| crystal | space group | system | theory | remark | change in relaxed ideal work of fracture per H atom (energy at the new surface minus that in the bulk, negative if embrittling) [eV] | relative change in relaxed cleavage energy compared with the pristine crystal [%] | relaxed cleavage energy (sum over both faces) [J/m2] |
|---|---|---|---|---|---|---|---|
| hexagonal gallium mononitride | P63mc, No. 186 | (10-10) cleavage through a layer of interstitial H, wurtzite-type, 1 H per planar primitive cell (6.04 at./nm²), electrically neutral cell, fracture through the 1.84 Å gap between atomic planes, Ga and N in the outermost layer of each face | PBEsol on rescaled r2SCAN geometries | not checked against measurements; the guests shear the closed cell, which makes the changes in the works too low | -2.72 | -74.3 | 0.912 |